Calculated properties

diamond cubic Si (#227), complex formed by a substitutional germanium atom and copper at an interstitial site, charge 0, spin 1/2, about C2v symmetry
functional: DD-PBE0 on HSE06 geometries
remark: probably depends on the cell's size
net spin magnetization summed over all Cu sites: 0.10 electrons
net spin magnetization summed over all Ge sites: 0.01 electrons
net spin magnetization summed over all Si sites: 0.89 electrons